DFT results

According to HSE06@PBE, the (11-20) surface of Pb2SSe (space group R-3m) (8.5 Å film) has an EA of 3.28 eV.

At the r2SCAN+D3(BJ) level, the (11-20) surface plane of Cu$_{2}$InScO$_{4}$ (space group P-3m1, trigonal) (film thickness 8.1 Å) shows an EA of 3.56 eV.

According to PW91, the (11-20) surface of O3-NaCoO2 (space group R-3m) (5.9 Å film) has an EA of 3.40 eV.

According to HSEsol, the (110) surface of chalcopyrite LiGaTe2 (space group I-42d) (9.1 Å film) has an EA of 3.66 eV.

According to rVV10, a (001)-oriented slab of PbS (lead sulfide) (thickness ~12 Å, Cd replacing the outermost Pb atoms) has an EA of 4.91 eV.

At the DFT-PBEsol level, the (11-20) surface plane of InGaSb$_{2}$ (space group P3m1, trigonal) (film thickness 8.9 Å) shows an EA of 3.88 eV.

According to optB88-vdW, a two-dimensional (2D) nanosheet of WMoS$_{2}$Se$_{2}$ (space group Cm, monoclinic) (2 ML) (remark: doubtful) has an EA of 3.66 eV.

According to DFT-PBE, the (11-20) surface plane of Mg$_{2}$PBr (space group R3m, rhombohedral) (film thickness 12.7 Å) has an EA of 4.11 eV.

At the DFT-PBE level, the (010) surface plane of Ta$_{2}$O$_{5}$ (tantalum pentoxide) (space group Cmmm, orthorhombic) (film thickness 19.7 Å) shows an EA of 4.61 eV. Measurements on Ta2O5 (phase not stated) find an electron affinity of 3.3 eV.

At the DFT-PBEsol level, a two-dimensional (2D) nanosheet of Cu$_{2}$WS$_{4}$ (copper tungsten sulfide) shows an EA of 4.08 eV.

According to PBE+D3(BJ), a sheet of α-SnO (space group P4/nmm) (4 layers) has an EA of 3.93 eV. Experimentally, SnO (P4/nmm) has an electron affinity of 3.8 eV (printed film about 4 nm thick, UPS).

At the PW91+U level, a (111)-oriented slab of Li$_{2}$Te (lithium telluride) (thickness ~11 Å, In replacing the outermost Li atoms) shows an EA of 2.80 eV.

At the HSE06@PBE level, a two-dimensional (2D) nanosheet of YLuCl$_{6}$ (space group C2, monoclinic) (3 ML) shows an EA of 2.81 eV.

According to HSE06@PBE, the (100) surface of Zn5SeTe4 (space group I-4) (9.5 Å film) has an EA of 3.58 eV.

At the HSEsol level, the (010) surface plane of Li$_{4}$GeSiS$_{6}$ (space group Cm, monoclinic) (film thickness 11.8 Å) shows an EA of 3.28 eV.

According to WC, the (0001) surface plane of hexagonal diamond silicon (space group P6$_{3}$/mmc, hexagonal) (H-terminated 6.4 Å slab) has an EA of 3.61 eV.

According to DFT-PBE, the (010) surface plane of SiGe (space group Imm2, orthorhombic) (H-terminated 7.9 Å slab) has an EA of 3.40 eV.

According to DFT-PBE, the (100) surface of GeSi2 (space group Imm2) (7.8 Å film, hydrogen-capped) has an EA of 3.25 eV.

According to DFT (LDA), a two-dimensional (2D) nanosheet of GeTe (germanium telluride) (space group Ibam, orthorhombic) (1-layer-thick film) has an EA of 4.84 eV. As measured, GeTe (R3m) has an electron affinity of 4.2 eV (2e+20 carriers per cm³, from Al-Al2O3-GeTe junction, tunnelling).

At the PBE+D3(BJ) level, a two-dimensional (2D) nanosheet of AgP$_{2}$BiSe$_{6}$ (space group R-3, rhombohedral) (3 ML) (remark: doubtful) shows an EA of 4.28 eV.

According to DFT-PBEsol, the (11-20) surface plane of In$_{2}$GaAl$_{2}$P$_{5}$ (space group R3m, rhombohedral) (film thickness 4.0 Å) has an EA of 3.78 eV.

At the DFT-PBEsol level, the (001) surface of Pb3S2Se (space group Immm) (12.7 Å film) shows an EA of 3.58 eV.

According to optB88-vdW, the (001) surface of wolframite InTaO4 (space group P2/c) (10.4 Å film) has an EA of 4.09 eV.

According to DFT-PBEsol, the (11-20) surface plane of B$_{2}$NP (space group P3m1, trigonal) (film thickness 8.7 Å) has an EA of 3.97 eV.